Calculations on Ti$_{2}$SnGeO$_{8}$ [P$\bar{1}$] with rigid-ion Morse (force field) (remark: doubtful: the cell and its end members may not have kept one structure) yield an enthalpy of mixing ΔH$_{mix}$ from the C2/m end members Sn$_{3}$GeO$_{8}$ and Ti$_{3}$GeO$_{8}$ of 2.060 meV/atom.

Calculations on the (11$\bar{2}$0) facet of AgGaO$_{2}$ [P3m1] (film thickness 6.2 Å) with DFT-PBE yield a CBM depth below vacuum of 5.1 eV.